Simulation summary

zero-bias junction of FE Hf0.5Zr0.5O2(001) (Pca2_1) with Ta-terminated TaN(111) on both sides, t = 8 cation layers, ordered alloy, B1 TaN strain-matched to the film, abrupt monodomain model, P = 0 for cubic fluorite, 1/2 excess H per outermost cation at the top interface, P pointing from bottom to top by r2SCAN+rVV10 (remark: not checked against measurements; an electrode reconstructed) => out-of-plane zero-field polarization of the structure in the film's middle (counted from cubic fluorite) 53.2 μC/cm², electric displacement field in the film's middle 53.0 μC/cm², out-of-plane strain in the film's middle (relative to the bulk at the same in-plane lattice) -0.1 %